Calculated properties

Within PBEsol, trigonal Cu2EuSrAs2 (space group P-3m1, #164) is found to have a lowest zone-center optical phonon frequency (negative if imaginary) of 85.57 cm-1.